Within derived from AMSET without the carriers' screening of phonons (r2SCAN's bands fitted to HSE06's, with spin-orbit coupling), and from the phonons' Boltzmann equation (r2SCAN), BePo [P63mc] (temperature: 300) is found to have a ZT_max (n-type, T = 900 K, κph scaled from 300 K) of 0.68. Within derived from AMSET without the carriers' screening of phonons (r2SCAN's bands fitted to HSE06's, with spin-orbit coupling), and from the phonons' Boltzmann equation (r2SCAN), lithium molybdenum oxide (LiMoO2) [P-1] is found to have a ZT_max (n-type, T = 900 K, κph scaled from 300 K) of 0.26. Within derived from AMSET without the carriers' screening of phonons (r2SCAN's bands fitted to HSE06's, with spin-orbit coupling), and from the phonons' Boltzmann equation (r2SCAN), Na6LaBi3 intermetallic [R-3m] (temperature: 300) is found to have a ZT_max (n-type, T = 900 K, κph scaled from 300 K) of 1.40. TlBiS4 [Pcca] (temperature: 900, bands: hse06, carriers: electrons, doping: 19) was studied in derived from AMSET without the carriers' screening of phonons (r2SCAN's bands fitted to HSE06's, with spin-orbit coupling), and from the phonons' Boltzmann equation (r2SCAN+rVV10), where its ZT_max (n-type, T = 900 K, κph scaled from 300 K) equals 1.26.